Computed values

compound	space group	system	method	result
Cd3 Hg2 S4 Se1	Imm2	-	PBEsol	density of states within about 0.2 eV of the Fermi level 0.318 states/eV per atom
MgZrZn	P4/nmm	on the lattice of MgZrAg	LDA	density of states within about 0.2 eV of the Fermi level 0.712 states/eV per atom
Fe3 Mn4 Ni1	P4̄m2	-	HSE06	density of states within about 0.2 eV of the Fermi level 0.315 states/eV per atom; spin polarisation near the Fermi level -18.56 %; largest spin moment on one atom 4.115 μB
Gd3Sn7	Cmmm	-	HSE06	density of states within about 0.2 eV of the Fermi level 0.336 states/eV per atom; spin polarisation near the Fermi level -3.04 %; largest spin moment on one atom 7.148 μB
Ag3Pd3InSb	Imm2	+1.2% biaxial strain in the (010) plane	r2SCAN+SOC	density of states within about 0.2 eV of the Fermi level 0.357 states/eV per atom
Co3 Cu1 In1 Sb1	P3m1	-	r²SCAN	density of states within about 0.2 eV of the Fermi level 0.615 states/eV per atom; spin polarisation near the Fermi level -42.73 %; largest spin moment on one atom 1.285 μB
As1 Cd1 Sb1	P3m1	-	r²SCAN	density of states within about 0.2 eV of the Fermi level 0.365 states/eV per atom; shear modulus (Hill average) 22.79 GPa; Young's modulus (Hill average) 59.04 GPa; elastic constant C11 85.67 GPa; elastic constant C12 23.64 GPa; elastic constant C13 35.63 GPa
MnIr2Ge	Fm-3m	on the lattice of ZnIr2Ge	PBEsol+SOC	density of states within about 0.2 eV of the Fermi level 0.648 states/eV per atom; largest spin moment on one atom 3.565 μB; largest orbital moment on one atom, in size 0.061 μB
infinite-layer SrCuO₂	P4/mmm	(100)-plane biaxial strain: -3.6%, cell clamped out of plane	vdW-DF	density of states within about 0.2 eV of the Fermi level 0.194 states/eV per atom; mean Fermi velocity 6.332 10⁵ m/s; energy relative to the unstrained cell 28.99 meV/atom; mean in-plane stress, positive in tension -9.894 GPa
B2 Mo2 Ta1	P4/mbm	biaxially strained by +1.6% in the (001) plane	MVS	density of states within about 0.2 eV of the Fermi level 0.516 states/eV per atom
AuCd-type MoIr	-	-	HSE06	density of states within about 0.2 eV of the Fermi level 0.529 states/eV per atom; mean Fermi velocity 6.662 10⁵ m/s
Ir6 Nb1 Ta1	P6̄m2	biaxially strained by +4.5% in the (0001) plane	r²SCAN	density of states within about 0.2 eV of the Fermi level 0.428 states/eV per atom; energy relative to the unstrained cell 113.6 meV/atom; mean in-plane stress, positive in tension 24.22 GPa
Ni1 Pd1 Sn2	P4mm	-	HSE06	density of states within about 0.2 eV of the Fermi level 0.259 states/eV per atom; mean Fermi velocity 9.018 10⁵ m/s
YAgO3	R-3c	-	PBEsol	density of states within about 0.2 eV of the Fermi level 0.197 states/eV per atom
rhenium triboride (ReB₃)	R3̄m	biaxially strained by -1.5% in the (0001) plane	r²SCAN	density of states within about 0.2 eV of the Fermi level 0.289 states/eV per atom; energy relative to the unstrained cell 7.158 meV/atom; mean in-plane stress, positive in tension -8.473 GPa
SrPtAu4	P-6m2	on the lattice of SrPtCu4	r²SCAN	density of states within about 0.2 eV of the Fermi level 0.175 states/eV per atom
Pd3 Se4	C2/m	uniaxial strain ε = -0.5% along [100]	HSE06	density of states within about 0.2 eV of the Fermi level 0.342 states/eV per atom
Co1 Ge3 Ni3 Zr2	Amm2	biaxially strained by -1% in the (001) plane	HSE06	density of states within about 0.2 eV of the Fermi level 0.412 states/eV per atom; energy relative to the unstrained cell 3.248 meV/atom; mean in-plane stress, positive in tension -3.791 GPa
Ge2 Nb1 Si2 Ti1	C2	-	SCAN	density of states within about 0.2 eV of the Fermi level 0.282 states/eV per atom
AgNiS2	P63/mmc	+1.5% biaxial strain in the (0001) plane	r²SCAN	density of states within about 0.2 eV of the Fermi level 0.686 states/eV per atom; energy relative to the unstrained cell 3.339 meV/atom; mean in-plane stress, positive in tension 2.101 GPa
Al3 Au4 La1	P4/mmm	-	r²SCAN	density of states within about 0.2 eV of the Fermi level 0.492 states/eV per atom
C2 Ti1 Zr2	Immm	(001)-plane biaxial strain: +3%, cell clamped out of plane	r2SCAN+SOC	density of states within about 0.2 eV of the Fermi level 0.515 states/eV per atom
Hf3Al	Pm-3n	on the lattice of Nb3Al	PBEsol	density of states within about 0.2 eV of the Fermi level 0.994 states/eV per atom; shear modulus (Hill average) 78.89 GPa; Young's modulus (Hill average) 208.5 GPa; elastic constant C11 347.9 GPa; elastic constant C12 117.5 GPa; elastic constant C44 61.00 GPa
C4 Ta1 W2 Zr1	C2/m	-	PBEsol	density of states within about 0.2 eV of the Fermi level 0.274 states/eV per atom